DFT results

Calculations on Mo(CO)6 adsorbed on HfO2 (amorphous, 6.7 surface F per nm²) (1.19 nm² surface unit cell) with HSE06-D3(BJ)//r2SCAN+rVV10 (remark: not checked against measurements; includes a rearrangement of the surface; one patch of a glass that a learned potential made; the slab has a lower form) yield a non-dissociative adsorption energy (negative if bound) of -0.99 eV.
Calculations on the reaction [C6H5N]H* + WF6 → [C6H5N]WF5* + HF at a full inhibitor layer of aniline (bound by aniline → C6H6N* + ½ H2; 4.5 per nm²), less one molecule per cell, on clean TiN(100) (1.78 nm² slab cell, gas phase at 10 Pa) with transition-state theory on rev-vdW-DF2//r2SCAN+rVV10 (remark: not checked against measurements; from a constrained structure, not a true saddle; the adsorbed precursor is ionized, so this holds only at about one per cell; the top may be a constrained point on the way into the layer; with estimated vibrations) yield a log10 of the surface reaction rate constant relative to the adsorbed state, k in s⁻¹, T = 400 °C of 7.1.